DFT results

formula & space group & system & method & remark & result \\
\hline
non-crystalline Ga-Zn oxide of metal composition Ga:Zn = 5:1 & - & Ga atom (neighbours O at 1.83, 1.94, 1.94, 1.95 and 2.07 Å; nearest metal Ga at 3.16 Å; 5.96 Å from the defect) at an O vacancy holding one H (charge 0; as H on metal; the missing O was bonded to 3 Ga; nearest metals Ga at 1.5 Å, Ga at 2.9 Å, Ga at 3.1 Å, Ga at 3.2 Å and Ga at 3.3 Å) & HSE06 on r2SCAN geometries & a learned potential made the glass; this form is never the stable one in HSE06 & spin-up minus spin-down s-electron count in the atomic PAW sphere 0.003 electrons; p component of the local spin magnetization in the PAW sphere 0.004 electrons; d component of the site-projected spin magnetisation (PAW sphere) 0.002 electrons \\
an α-In2Se3-type monolayer of Ga2S2Se (S-Ga-S-Ga-Se from the bottom) & - & the polar form is the one with its fourfold metal below, in the reversed form with its fourfold metal above, on the polar form's lattice & r²SCAN & not checked against measurements & relative energy with respect to the polar structure 28.00 meV per 5-atom cell; ΔV (vacuum above minus vacuum below) 1.690 V \\
pristine anatase TiO$_2$(101) & - & O atom (bonded to H and O, and to Ti of the surface; donating an H bond to O) of intact adsorbed H2O2, coverage 0.86 per nm² & r2SCAN on r2SCAN+rVV10 geometries & less sure, as electrons probably drifted into a level that the hole pulls down & Bader atomic charge q(O) in the core-hole final state, hole charge counted -0.48 e; increase in the adsorbate's Bader electron population with the core hole (an overestimate of the charge transfer) 0.22 \\
reaction NiCp(NO)* → Ni(cyclo[CCHCHCHCH])(NO)* + H* on Al/Ni-terminated NiAl(110) precovered with 22.4 Ni per nm² & - & 0.94 nm² cell & harmonic transition-state theory on optB88-vdW//rev-vdW-DF2 & the same calculation in rev-vdW-DF2 missed its lab check on clean surfaces' barriers; the surface itself rearranges; the layer rearranges into a higher form than its reference, and a lower one may exist; an adsorbed state may be short-lived; may be too fast, as any rise to the separated fragments isn't counted & log10(k$_f$/s⁻¹) at 200 °C 4.7; log10(k$_f$/s⁻¹) at 300 °C 6.2; log10(k$_f$/s⁻¹) at 400 °C 7.2 \\
non-crystalline In-Zn oxide of metal composition In:Zn = 1:2 & - & O atom (bonded to 2 In and 2 Zn; 3.89 Å from the defect) at interstitial H (charge -1; as a hydroxyl; nearest metals Zn at 2.4 Å, Zn at 2.5 Å, Zn at 2.5 Å, Zn at 2.5 Å and In at 3.1 Å) & LAK on r2SCAN geometries & such values missed their lab check; a learned potential made the glass; it may ionize in a larger cell; metals trap two of the electrons, and in HSE06 such forms are almost never as stable as charge +1; includes a lasting rearrangement of the glass & ¹⁷O C_Q 3.70 MHz \\
the aqueous equilibrium [Pb(SO4)(H2O)3] ⇌ [Pb(SO4)(OH)(H2O)]⁻ + H2O + H⁺ & - & ligand, in any protonation state: sulfate & ωB97M-V/C-PCM//B3LYP-D4 with no outer waters and a literature proton hydration energy & the same calculation in ωB97M-V/SMD missed its lab check & acid ionization constant (pK_a) at 25 °C 6.1 \\
the first transition state in the aqueous cleavage of the Si-N bond of Si(OH)3-NHSiH3 (a cluster model of silicon nitride) by acid hydrolysis with H3O⁺ & - & 4 further explicit waters, etchant at 1 mol/L, associative path; at this point: Si-O forms & ωB97M-V/SMD//B3LYP-D4 & - & bond order (Wiberg) of the Si–N linkage to the departing fragment 0.49; IAO-derived charge of the silicon center 1.88 e; leaving-nitrogen IAO charge -0.94 e; Wiberg index for the partially formed Si-O bond 0.20 \\
intermediate of the gas-phase ligand exchange Ta((CH3)3CN)(N(CH3)2)3 + SiH2Cl2 → TaH((CH3)3CN)(N(CH3)2)2 + SiHCl2N(CH3)2 & - & singlet, with both the old and the new bonds, off the path & PBE0-D3(BJ)//ωB97X-D3(BJ) & not checked against measurements & enthalpy minus the summed enthalpies of the isolated reactants, all at 298 K -35.4 kJ mol⁻¹ \\
LaCl$_3$(10$\bar{1}$0) & - & ligand transfer Cl* + Hhfac → hfac* + HCl, which hands hfac to a top La atom (originally bonded to 8 Cl), 1.96 nm² cell & transition-state theory on rev-vdW-DF2//r2SCAN+rVV10 & r2SCAN+rVV10 missed its lab check on barriers; the products lie above the transition state & log10 r (r in s⁻¹ per free site) from the gas phase at 1 Torr, 150 °C 3.3; log10 r (r in s⁻¹ per free site) from the gas phase at 1 Torr, 250 °C 2.7; log10 r (r in s⁻¹ per free site) from the gas phase at 1 Torr, 350 °C 2.3; log10 k (k in s⁻¹) at 150 °C, starting from the adsorbed state 7.7; log10 k (k in s⁻¹) at 250 °C, starting from the adsorbed state 8.7; log10 k (k in s⁻¹) at 350 °C, starting from the adsorbed state 9.4 \\
Ti$_2$CN & I4$_1$/amd, no. 141 & In dopant on a Ti site, an ordered alloy & r²SCAN & not checked against measurements & dissolution energy of In with elemental bulk In and Ti as reference states 6.10 eV \\
glassy Ta$_2$O$_5$ & - & reaction Ta-O + H2S → Ta-SH + H-O of one molecule with one Ta-O bond, at one 2.02 Å bond picked as typical, with the attacked Ta bonded to 6 O, and the leaving O to 2 Ta at an angle of 167° to the bond & PBE0-D3(BJ) on r2SCAN+rVV10 geometries & the same calculation in r2SCAN+rVV10 missed its lab check on reaction energies; a learned potential made the glass; other bonds change too; the search is unsure in glasses with a metal; the attacked bond doesn't fully break & product-state energy with the free molecule plus empty glass as the zero of energy (negative = more stable) 0.87 eV \\
amorphous In-Ga-Zn oxide (In:Ga:Zn = 2:1:1) & - & In atom (neighbours O at 2.08, 2.10, 2.18, 2.25, 2.30 and 2.55 Å; nearest metal Ga at 3.11 Å; 2.35 Å from the defect) at an O vacancy with one H 2.4 Å away (charge 0; as H on metal; the missing O was bonded to 1 In and 2 Ga; the metals nearest to the vacant site are In at 1.8 Å, In at 2.4 Å, Ga at 2.6 Å, Zn at 3.0 Å and Ga at 3.5 Å) & LAK on r2SCAN geometries & a learned potential made the glass; this form is never the stable one in HSE06 & spin-up minus spin-down s-electron count in the atomic PAW sphere -0.002 electrons; p component of the local spin magnetization in the PAW sphere 0.000 electrons; d component of the site-projected spin magnetisation (PAW sphere) 0.006 electrons \\
w-ZnS:Mg with Mg at 33.3% of cation sites & - & stress-free, one quasi-random Zn32Mg16S48 cell, single domain & HSE06 & not checked against measurements & elastic stiffness coefficient c11 (Voigt notation) 109 GPa; elastic stiffness coefficient c12 (Voigt notation) 54 GPa; elastic stiffness coefficient c13 (Voigt notation) 44 GPa; elastic stiffness coefficient c33 (Voigt notation) 121 GPa; elastic stiffness coefficient c44 (Voigt notation) 25 GPa \\
reaction Si2H6* → 2 SiH3* on Co/Si-terminated CoSi(100) precovered with 2.6 acac per nm² & - & 1.56 nm² cell, acac: acetylacetonate & RPBE//rev-vdW-DF2 & the barrier may be too high, as the path starts above the reactants' lowest state; the clean surface's cell may differ in width & E$_{TS}$(covered) − E$_{TS}$(clean), both relative to the gas phase 1.65 eV \\
non-crystalline Ga-Zn oxide of metal composition Ga:Zn = 1:1 & - & O atom (neighbours Ga at 1.90 Å (which has 4 O), Zn at 1.99 Å (3 O), Zn at 2.02 Å (4 O), Zn at 2.12 Å (4 O); 3.71 Å from the defect) at an O vacancy holding one H (charge 0; as H on metal; the missing O was bonded to 2 Ga and 1 Zn; nearest metals Ga at 1.7 Å, Ga at 1.9 Å, Zn at 2.3 Å, Zn at 3.0 Å and Zn at 3.3 Å) & HSE06 on r2SCAN geometries & a learned potential made the glass; it may ionize in a larger cell; this form is never the stable one in HSE06 & spin-up minus spin-down s-electron count in the atomic PAW sphere 0.004 electrons; p component of the local spin magnetization in the PAW sphere 0.018 electrons \\
self-supported h-BN sheet one atomic layer thick & - & recoil ejection of N from the surface, kick along the outward normal to the N atom, which has 3 N-B bonds to the surface and is outermost, 4.06 nm² cell at 0 K & HSE06 on r2SCAN geometries & not checked against measurements & vertical dissociation energy for removing a neutral nitrogen atom at fixed geometry 13.44 eV \\